Formula  Theory  Remark  Result
HoHg(110) grown on YbHg(110)  r2SCAN+rVV10  -  work of separation (WoS) 2.25 J/m2; shortest interatomic distance across the interface 3.14 Å; work function of HoHg minus that of YbHg 0.371 eV
Mg(10-11) grown on TiN(100)  r2SCAN+rVV10  -  work of separation (WoS) 1.40 J/m2; shortest interatomic distance across the interface 2.17 Å; work function of Mg minus that of TiN 1.05 eV
Cmcm ScGe(010) on F-43m CuCl(110)  r2SCAN+rVV10  this method failed a lab check: work of separation  work of separation (WoS) 1.15 J/m2
RbLuO2(10-11) grown on YScO3(100)  r2SCAN+rVV10  -  work of separation (WoS) 1.00 J/m2; shortest interatomic distance across the interface 2.09 Å; interface dipole potential -2.68 eV